Calculated properties

We ran r²SCAN on Si2ON2 (Cmc21) and found that its ρ_calc is 2.80 g cm⁻³, its E_hull (compound itself excluded from the hull) is -26 meV atom⁻¹ and its cohesive energy Ec is 6.18 eV atom⁻¹. Experiment gives Si2ON2 (Cmc21) a density of 2.8 g/cm³ (theoretical (fully dense) density).

When RbFeBeAs2 (Cmme) is calculated with r2SCAN+rVV10, the magnetic moment per atom is 0.00 Bohr magnetons per atom.

We ran r²SCAN on CrAu2 intermetallic (C2/m, no. 12) and found that its enthalpy of formation is -0.10 eV atom⁻¹.

We ran PBE on HoAu4 intermetallic (P21/m, no. 11) and found that its compression modulus is 112 GPa.

When AsPH4Cl2 (Cm, no. 8) is calculated with r2SCAN+D4, the magnetic moment per atom is 0.00 Bohr magnetons per atom.

When AgFeCl5 (silver iron chloride) (P-1, no. 2) is calculated with r2SCAN+rVV10, the mean atomic volume is 26.2 Å³ per atom.

We ran HSEsol on KSnP (potassium tin phosphide) (R-3m, no. 166) and found that its mean atomic volume is 28.6 Å³ per atom.

We ran r2SCAN+rVV10 on Mg3SbAs (C2/m, no. 12) and found that its enthalpy of formation is -0.58 eV atom⁻¹.